Simulation summary

At the r2SCAN on r2SCAN+rVV10 geometries level, intact adsorbed EtSH on amorphous HfO<sub>2</sub> surface with F at an areal density of 6.7 atoms/nm² (adsorbate coverage of 0.84 per nm²) (remark: one small patch, and a learned potential made the glass; the surface is metastable, as it has a lower form) shows an adsorbate-induced VL shift vs. the surface before adsorption of -0.67 eV.
According to r2SCAN on r2SCAN+rVV10 geometries, intact adsorbed BCl3 on bare β-Si3N4(10-10) (coverage 0.76 per nm²) (remark: at best metastable, as a reacted form is lower; a bond of the surface opens) has an adsorbate-induced VL shift vs. the surface before adsorption of -0.74 eV.
At the r2SCAN on r2SCAN+rVV10 geometries level, reacted SiMe3(NMe2) (turned into C5H16NSi (with H from the slab, with no bond to the surface)) on α-quartz SiO<sub>2</sub>(10-10) bearing 7.6 vicinal Si-OH per nm² (adsorbate coverage of 0.76 per nm²) (remark: other products may be lower) shows an adsorbate-induced VL shift vs. the surface before adsorption of -1.45 eV.
According to r2SCAN on r2SCAN+rVV10 geometries, the adsorbed product of the step O-H* + SiCl4 → O-SiCl3* + HCl on hydroxylated wurtzite ZnO(10-10), with 3.0 terminal OH, 3.0 bridging OH and 3.0 H2O per nm² (coverage 0.75 per nm²) (remark: the product may have lower forms) has an adsorbate-induced VL shift vs. the surface before adsorption of 0.42 eV.